DFT results

Crystal & System & Method & Remark & Mo 3d ΔBE due to the defect (initial state, single atom, r = 1.9 Å from the defect centre) [eV] & Hf 4f ΔBE due to the defect (initial state, single atom, r = 2.1 Å from the defect centre) [eV] & Hf 4f ΔBE due to the defect (initial state, single atom, r = 2.2 Å from the defect centre) [eV] & Mo 3d ΔBE due to the defect (initial state, single atom, r = 2.5 Å from the defect centre) [eV] & Defect-induced O 1s BE shift without final-state effects (mean of 2 atoms 2.6 Å from the defect center) [eV] & O 1s ΔBE due to the defect (initial state, single atom, r = 2.8 Å from the defect centre) [eV] \\
\hline
monoclinic HfO$_2$(010) sandwiched between Mo(110) electrodes with 5.6 additional O atoms/nm² & N on O's site (1.7 Å into the monoclinic HfO2(010) from the electrode's outer plane; nearest its centre are N at 0.0 Å, Mo at 1.9 Å and Hf at 2.1 Å) in a stack & PBEsol on r2SCAN geometries & atoms' shifts narrowly missed their lab check; one small model of the interface & -0.03 & -0.20 & -0.09 & 0.10 & 0.03 & 0.02 \\